Simulation summary

## PtSSe, two-dimensional crystal, biaxial strain ε$_{∥}$ = +2%
PBEsol results
remark: doubtful
E$_{vac}$ − E$_{CBM}$: 4.9 eV

## Bi2SbSe3 [P3m1]
LDA results
average volume per atom: 28 Å^3/atom

## CaCo$_{2}$Se$_{4}$ [Fd$\bar{3}$m]
r²SCAN results
E$_{f}$: -0.6 eV atom⁻¹

## HfSn$_{3}$O$_{8}$ [I$\bar{4}$2m], under an applied pressure of 10 GPa
r²SCAN results
relative volume change: -4.844 %

## V$_{4}$Co$_{2}$B [Fd$\bar{3}$m]
PBE results
net magnetization: 0.2 Bohr magnetons per atom

## BaCaFeNbO6 [F-43m]
LAK results
remark: not the ground state
net magnetization: 0.5 Bohr magnetons per atom

## Sr$_{2}$SnZrO$_{6}$ [P4/mmm]
PBEsol results
ρ: 5.806 g/cm³
average nearest-neighbor distance ⟨d$_{NN}$⟩: 2.212 angstrom
a: 5.781 angstrom
unit-cell parameter c: 4.117 angstrom
mean bond length between the Sn site and its 6 nearest neighbours: 2.041 angstrom

## B$_{4}$PAsSb$_{2}$ [P3m1]
PBEsol results
lowest optical phonon frequency at Γ (imaginary shown as negative): 78.70 cm^-1

## rock-salt YN [Fm-3m]
PBEsol results
Hill-averaged shear modulus G$_{H}$: 128.8 GPa
Hill-averaged Young's modulus: 308.9 GPa
elastic modulus C$_{11}$: 348.4 GPa
elastic modulus C$_{12}$: 82.31 GPa
elastic modulus C$_{44}$: 126.1 GPa

## ordered SnTe$_{1.5}$S$_{0.5}$ [Cm], (010) in-plane biaxial strain of +1.5%
rev-vdW-DF2 results
electronic density of states near the Fermi level (within about 0.4 eV): 0.531 states/eV per atom
energy relative to the unstrained structure: 2.092 meV/atom
⟨σ$_{∥}$⟩ (tension positive): 0.657 GPa

## ordered Mo$_{0.625}$W$_{0.375}$ [Im$\bar{3}$m]
PBE results
a: 6.334 angstrom
ρ: 13.48 g/cm³
average nearest-neighbor distance ⟨d$_{NN}$⟩: 2.743 angstrom

## SnGeSi2O8 [C2], -2.4% biaxial strain in the (100) plane
HSE06@PBE results
calculated min. direct gap: 5.122 eV

## hcp Li [P63/mmc], -2% uniaxial strain along [11-20]
PET-MAD-S 1.6 (machine-learned potential) results
energy relative to the unstrained structure: 0.340 meV/atom
uniaxial stress (tension positive): -0.353 GPa

## 2H-SnS$_{2}$ [P$\bar{3}$m1], +2.25% [11$\bar{2}$0]/[0001] shear strain
PBE+D3(BJ) results
remark: doubtful: the k-points may have missed a band edge, or a crossing of bands
calculated bandgap energy: 1.2 eV
experiment: unstrained SnS2 (CdI2 type, P-3m1): band gap = 2.22 eV (single crystal, 300 K, indirect, allowed transitions, optical absorption)

## alpha-LiIO$_{3}$, (0001) in-plane biaxial strain of +2%
MACE-MPA-0+D3(BJ) (machine-learned potential) results
energy relative to the unstrained structure: 3.890 meV/atom
⟨σ$_{∥}$⟩ (tension positive): 2.318 GPa

## TiSe$_{2}$, two-dimensional crystal, with the lattice vectors of SnSe$_{2}$
HSE06 results
calculated min. direct gap: 1.073 eV

## Bi$_{2}$InGaO$_{6}$ [P$\bar{6}$m2]
PBE results
harmonic average of the effective mass of holes over crystal directions: 1.307 m_e

## NaHZr$_{2}$O$_{5}$ [Cm]
PBE results
calculated bandgap energy: 2.8 eV

## CrNbCSi [R3m], (0001) in-plane biaxial strain of -1.6%
PBEsol results
a: 2.922 angstrom
unit-cell parameter c: 19.42 angstrom
ρ: 6.418 g/cm³
average nearest-neighbor distance ⟨d$_{NN}$⟩: 2.155 angstrom
smallest first-neighbour distance of carbon: 1.932 angstrom
longest C bond length in the first coordination shell: 2.163 angstrom

## TaSnS$_{8}$ [P422]
PBE results
E$_{f}$: -0.3 eV atom⁻¹

## InBNAs [R3m]
PET-OMat-S (machine-learned potential) results
B$_{0}$: 110 GPa

## Sc$_{3}$GaN [Pm$\bar{3}$m]
MACE-MPA-0 (machine-learned potential) results
Hill-averaged shear modulus G$_{H}$: 89.53 GPa
Hill-averaged Young's modulus: 213.2 GPa
elastic modulus C$_{11}$: 214.2 GPa
elastic modulus C$_{12}$: 65.11 GPa
elastic modulus C$_{44}$: 101.2 GPa
ν$_{VRH}$: 0.191

## Mg$_{2}$Pb [Fm$\bar{3}$m]
AM05 results
Hill-averaged shear modulus G$_{H}$: 24.38 GPa
Hill-averaged Young's modulus: 61.10 GPa
elastic modulus C$_{11}$: 68.80 GPa
elastic modulus C$_{12}$: 27.45 GPa
elastic modulus C$_{44}$: 27.22 GPa
ν$_{VRH}$: 0.253
experiment: shear modulus = 28.3 GPa, Young's modulus = 68.2 GPa, C11 = 71.7 GPa, C12 = 22.1 GPa, C44 = 30.9 GPa, Poisson's ratio = 0.21

## AlN, +1.2% [0001]/[11$\bar{2}$0] shear strain
PW91 results
electron effective mass: 0.30 m_e